- InGaZnO4 in the amorphous phase, Ga atom (bonded to 4 O at 1.84 to 1.87 Å) (the highest in coupling of 3 such), defect-free, quenched sample 8: r2SCAN (remark: such values missed their lab check; a learned potential made the glass) ⁷¹Ga quadrupole coupling constant (C_Q) 11.1 MHz, ηQ 0.83